Computed values

At the HSE06 level, Au replacing Zn in zincite (zinc oxide) (charge +2, spin 1/2, about Cs symmetry, nucleus: Zn with 4 O at 1.93 to 2.05 Å, 2.03 Å from the atom with the most spin) (remark: the isotropic part lacks core polarization) shows a principal ⁶⁷Zn hyperfine value (smallest in size) of -9.39 MHz, a principal ⁶⁷Zn hyperfine value (middle in size) of -10.8 MHz and a principal ⁶⁷Zn hyperfine value (largest in size) of -11.0 MHz.